Task: estimate the PBE result for SnSiO4 in P2_1, No. 4.
Answer: calculated band gap Eg 2.56 eV

Q: What does PET-MAD-S 1.6 (machine-learned potential) give for Zn8S2Se3Te3 in Pm, No. 6?
A: The bulk modulus K is 58 GPa.